{"formula": "α-cristobalite SiO2(101) with 4.9 single silanols per nm²", "case": "band of the torsion of OH bonded to Si (mixed with the bend of SeH bonded to Hf; one mode per cell) at the reacting site after the step O-HfCl3* + H2Se → O-HfCl2(SeH)* + HCl (earlier: HfCl4 binds at O-H and loses Cl as HCl), 1.6 nm² cell", "xc": "HSE06-D3(BJ)", "remark": "such values missed their lab check in r2SCAN+rVV10; the product may have lower forms; less sure, as it couples to atoms that were held", "harmonic wavenumber [cm-1]": 584}
{"formula": "single Ni impurity atom in glassy SiOₓ with x = 1.75", "case": "total charge +3, EF halfway between the band edges, sample mean over cells with the metal at each cell's lowest-energy site", "xc": "r²SCAN", "remark": "not checked against measurements; the glass is a bond-switching model; charge or spin leaves the guest in some cells; an electronic state is unsure", "solution energy (against bulk Ni) [eV]": 8.78, "solution energy (against a free Ni atom) [eV]": 4.18}
{"formula": "vapor-phase conversion of MoI4 to Mo(CH3CH(CH3)O)I3 by protonolysis with CH3CH(CH3)OH (byproduct HI)", "xc": "PW6B95-D3(BJ)//ωB97X-D3(BJ)", "remark": "the same calculation in ωB97M-V missed its lab check on activation energies", "activation enthalpy at 298 K (from separated reactants, triplet path) [kJ/mol]": 21.7}
{"formula": "aqueous complexation reaction [Hf(C5H7O2)(OH)(H2O)4]2+ + C5H8O2 = [Hf(C5H7O2)2(H2O)4]2+ + H2O", "case": "ligand, in any protonation state: acetylacetonate", "xc": "ωB97M-V/SMD//B3LYP-D4 with 12 explicit outer waters", "remark": "not checked against measurements, and ωB97M-V/SMD's mean absolute error on binding constants is 2.5 log units", "log10 of the equilibrium constant at 25 °C": 2.9, "standard Gibbs energy of reaction at 25 °C [kJ/mol]": -16.3}
{"formula": "a-Sc2O3", "case": "one Ne atom, at one cell's bottleneck, in a ring of 4 Sc and 4 O atoms, centred 1.92 Å from the nearest atom of the undisturbed glass, closest contact Ne to O 2.16 Å", "xc": "r²SCAN+rVV10", "remark": "not checked against measurements; a learned potential made the glass", "barrier to permeation (highest point of the easiest path through the glass, relative to the free gas) [eV]": 2.12, "barrier to diffusion (highest point of the easiest path through the glass, relative to the lowest site) [eV]": 1.38, "zero-point correction to the barrier to permeation [eV]": 0.05}
{"formula": "a single Ni adatom on Al(111) under 1.5% of biaxial tension", "xc": "transition-state theory on r²SCAN+rVV10", "remark": "not checked against measurements", "rate per path of hopping in the easiest direction (25 °C) [s⁻¹]": 9.6e+10}
{"formula": "GaN", "case": "(Be_Ga + As_N) complex, charge 0, spin 1/2, about Cs symmetry, nucleus: Ga with 4 N at 1.97 to 1.98 Å, 3.14 Å from the atom with the most spin", "xc": "r²SCAN on HSE06 geometries", "quadrupole coupling eQVzz/h of ⁶⁹Ga [MHz]": 7.23, "net spin on the atom (in its Voronoi cell) [electrons]": -0.001}
{"formula": "m-HfO2", "case": "Ta_i, most stable geometry for each charge state", "xc": "HSE06", "remark": "not checked against measurements", "lowest principal value of the elastic dipole (positive if it expands the crystal) (charge +1, Fermi level at the valence band top) [eV]": 8.6, "middle principal value of the elastic dipole (positive if it expands the crystal) (charge +1, Fermi level at the valence band top) [eV]": 21.2, "highest principal value of the elastic dipole (positive if it expands the crystal) (charge +1, Fermi level at the valence band top) [eV]": 22.9}
{"formula": "Cl on O's site in amorphous In-Ga-Zn oxide (In:Ga:Zn = 1:4:1)", "case": "at an O site originally bonded to Ga at 1.83 Å, Ga at 1.87 Å, In at 2.25 Å", "xc": "DD-PBE0", "remark": "a learned potential made the glass; not checked against measurements; one site in one model", "Fermi level, counted upwards from the conduction band minimum, at which the ion takes two electrons and parts into a neutral O vacancy and a distant ion (charge +1) [eV]": -0.38}
{"formula": "argutite (GeO2)", "case": "(Al_Ge + Al_Ge) complex, charge -1, spin 1/2, about Cs symmetry, nucleus: Ge with 6 O at 1.84 to 1.97 Å, 1.97 Å from the atom with the most spin", "xc": "HSE06", "remark": "the isotropic part lacks core polarization", "principal ⁷³Ge hyperfine value (smallest in size) [MHz]": 7.62, "principal ⁷³Ge hyperfine value (middle in size) [MHz]": 7.98, "principal ⁷³Ge hyperfine value (largest in size) [MHz]": 8.73}
{"formula": "aqueous Si–N bond cleavage in SiF3-NHSiF3 (Si3N4 cluster model) by H2O with the assistance of H3PO4", "case": "with 3 extra explicit water molecules and 1 M etchant, via an associative route", "xc": "r²SCAN-D4/SMD//B3LYP-D4", "remark": "this method missed its lab check; in ωB97M-V/SMD it lies below a neighboring minimum, so is no barrier from that side", "Gibbs energy of the fourth transition state relative to the separated reactants (H transfer, 25 °C) [kJ/mol]": -24.7}
{"formula": "TaN", "sg": "P-62m, hexagonal", "case": "Ge_i", "xc": "RPBE on r²SCAN geometries", "remark": "not checked against measurements; may not be converged with the cell's size; it pushes an atom of N off its site", "solution energy (against bulk Ge) [eV]": 7.28}